Calculated properties

An O atom (bonded to 1 In and 2 Ga; 3.28 Å from the defect) at an O vacancy (charge 0; the missing O was bonded to 3 In and 1 Zn; nearest metals In at 1.7 Å, Zn at 1.7 Å, In at 2.3 Å, In at 2.6 Å and Ga at 3.6 Å) in amorphous InGaZnO4 was studied in r2SCAN (remark: such values missed their lab check; a learned potential made the glass), where its ¹⁷O C_Q equals 5.59 MHz and its electric field gradient asymmetry parameter equals 0.61.